Calculations on an O atom (bonded to 3 In and 2 Zn; to 3 In and 1 Zn without the defect; 3.98 Å from the defect) at an O vacancy (charge +2; the missing O was bonded to 2 In and 1 Zn; nearest metals In at 2.0 Å, In at 2.1 Å, Zn at 2.3 Å, Ga at 3.1 Å and Zn at 3.2 Å) in amorphous InGaZnO4 of low density (5.24 g/cm³) with DFT-r2SCAN (remark: such values missed their lab check; a learned potential made the glass; includes a lasting rearrangement of the glass) yield a ¹⁷O NMR quadrupolar coupling parameter C_Q of -0.60 MHz and an asymmetry parameter η of the electric field gradient tensor of 0.48.
With DFT-r2SCAN, we obtain for an O atom (bonded to 2 In, 1 Ga and 1 Zn; 3.84 Å from the defect) at interstitial H (charge -1; as a hydroxyl; nearest metals Ga at 2.4 Å, Zn at 2.6 Å, In at 2.7 Å, Ga at 2.8 Å and In at 2.9 Å) in amorphous In-Ga-Zn-O (In:Ga:Zn = 3:2:1) (remark: such values missed their lab check; a learned potential made the glass; it may ionize in a larger cell; metals trap two of the electrons, and in HSE06 such forms are almost never as stable as charge +1) a ¹⁷O NMR quadrupolar coupling parameter C_Q of -1.63 MHz and an asymmetry parameter η of the electric field gradient tensor of 0.62.
With HSE06 on r2SCAN geometries, we obtain for an O atom (bonded to 2 In, 1 Ga and 1 Zn at 1.89 to 2.26 Å) in amorphous In-Ga-Zn-O (In:Ga:Zn = 4:2:3) (sample 4, generated by quenching, no defect introduced) (remark: such values missed their lab check; a learned potential made the glass) a ¹⁷O NMR quadrupolar coupling parameter C_Q of 2.81 MHz.
Calculations on an O atom (bonded to 2 In and 2 Zn at 2.02 to 2.26 Å) in amorphous In-Ga-Zn-O (In:Ga:Zn = 1:1:2) (sample 2, generated by quenching, no defect introduced) with HSE06 on r2SCAN geometries (remark: such values missed their lab check; a learned potential made the glass; the sign means little, as η is near 1) yield a ¹⁷O NMR quadrupolar coupling parameter C_Q of 3.24 MHz.
Calculations on an O atom (bonded to 1 In and 2 Ga; 1.95 Å from the defect) at interstitial H (charge +1; as a hydroxyl; nearest metals Zn at 2.3 Å, Ga at 2.5 Å, In at 2.7 Å, Zn at 2.8 Å and Ga at 3.0 Å) in amorphous In-Ga-Zn oxide (In:Ga:Zn = 1:2:1) with LAK on r2SCAN geometries (remark: such values missed their lab check; a learned potential made the glass; includes a lasting rearrangement of the glass) yield a ¹⁷O NMR quadrupolar coupling parameter C_Q of 4.06 MHz.
With LAK on r2SCAN geometries, we obtain for an O atom (bonded to 1 In and 3 Zn; 3.40 Å from the defect) at interstitial H (charge -1; as a hydroxyl; nearest metals Zn at 2.3 Å, Zn at 2.4 Å, Zn at 2.5 Å, In at 2.5 Å and Zn at 2.7 Å) in amorphous In-Ga-Zn-O (In:Ga:Zn = 2:1:3) (remark: such values missed their lab check; a learned potential made the glass; it may ionize in a larger cell; metals trap two of the electrons, and in HSE06 such forms are almost never as stable as charge +1; includes a lasting rearrangement of the glass) a ¹⁷O NMR quadrupolar coupling parameter C_Q of 3.40 MHz.
With HSE06 on r2SCAN geometries, we obtain for an O atom (bonded to 3 In and 1 Ga at 1.85 to 2.55 Å) in a-In-Ga-O (cation ratio In:Ga = 1:1) (sample 1, generated by quenching, no defect introduced) (remark: such values missed their lab check; a learned potential made the glass) a ¹⁷O NMR quadrupolar coupling parameter C_Q of 2.87 MHz.
With DFT-r2SCAN, we obtain for an O atom (bonded to 1 Ga and 3 Zn; 2.90 Å from the defect) at an O vacancy holding one H (charge +1; as H on metal; the missing O was bonded to 1 In and 3 Zn; nearest metals Zn at 1.7 Å, Zn at 1.9 Å, In at 2.2 Å, Zn at 2.5 Å and Ga at 3.6 Å) in amorphous In-Ga-Zn oxide (In:Ga:Zn = 1:1:4) (remark: such values missed their lab check; a learned potential made the glass) a ¹⁷O NMR quadrupolar coupling parameter C_Q of -3.22 MHz and an asymmetry parameter η of the electric field gradient tensor of 0.20.
Calculations on an O atom (bonded to 3 In and 1 Ga; 3.57 Å from the defect) at interstitial H (charge +1; as a hydroxyl; nearest metals Ga at 2.4 Å, In at 2.7 Å, In at 2.8 Å, Ga at 2.9 Å and Zn at 3.0 Å) in amorphous In-Ga-Zn-O (In:Ga:Zn = 2:1:1) with HSE06 on r2SCAN geometries (remark: such values missed their lab check; a learned potential made the glass) yield a ¹⁷O NMR quadrupolar coupling parameter C_Q of 4.02 MHz.
With LAK on r2SCAN geometries, we obtain for an O atom (bonded to 1 Ga and 2 Zn; 3.12 Å from the defect) at interstitial H (charge -1; as H on metal; nearest metals Ga at 1.6 Å, Zn at 1.9 Å, Zn at 2.6 Å, Ga at 2.7 Å and Ga at 3.1 Å) in amorphous In-Ga-Zn oxide (In:Ga:Zn = 1:3:6) (remark: such values missed their lab check; a learned potential made the glass; usually not the lowest form at this charge) a ¹⁷O NMR quadrupolar coupling parameter C_Q of 4.82 MHz.
With DFT-r2SCAN, we obtain for an O atom (bonded to 3 In and 1 Zn; to 2 In and 2 Zn without the defect; 2.68 Å from the defect) at an O vacancy holding one H (charge -1; as H on metal; the missing O was bonded to 2 In and 1 Zn; nearest metals In at 1.6 Å, In at 1.8 Å, Zn at 2.3 Å, In at 3.2 Å and In at 3.3 Å) in a-In-Zn-O (cation ratio In:Zn = 1:1) (remark: such values missed their lab check; a learned potential made the glass; the structure isn't a minimum in HSE06; it may ionize in a larger cell; metals trap two of the electrons, and in HSE06 such forms are almost never as stable as charge +1) a ¹⁷O NMR quadrupolar coupling parameter C_Q of 2.46 MHz and an asymmetry parameter η of the electric field gradient tensor of 0.63.
With HSE06 on r2SCAN geometries, we obtain for an O atom (bonded to 2 In and 1 Ga; 3.40 Å from the defect) at an O vacancy (charge +2; the missing O was bonded to 2 In and 1 Zn; nearest metals Zn at 2.0 Å, In at 2.4 Å, In at 2.5 Å, In at 3.4 Å and In at 3.5 Å) in amorphous In-Ga-Zn-O (In:Ga:Zn = 5:1:3) (remark: such values missed their lab check; a learned potential made the glass) a ¹⁷O NMR quadrupolar coupling parameter C_Q of 5.42 MHz.
Calculations on an O atom (bonded to 3 In; 3.68 Å from the defect) at an O vacancy (charge 0; the missing O was bonded to 3 In; nearest metals In at 2.0 Å, In at 2.1 Å, In at 2.3 Å, In at 2.9 Å and Zn at 3.2 Å) in amorphous In-Ga-Zn-O (In:Ga:Zn = 10:1:1) with HSE06 on r2SCAN geometries (remark: such values missed their lab check; a learned potential made the glass; it may ionize in a larger cell) yield a ¹⁷O NMR quadrupolar coupling parameter C_Q of 4.06 MHz.
With HSE06 on r2SCAN geometries, we obtain for an O atom (bonded to 1 In and 2 Zn at 1.89 to 2.10 Å) in a-In-Zn-O (cation ratio In:Zn = 1:3) (sample 2, generated by quenching, no defect introduced) (remark: such values missed their lab check; a learned potential made the glass) a ¹⁷O NMR quadrupolar coupling parameter C_Q of 5.06 MHz.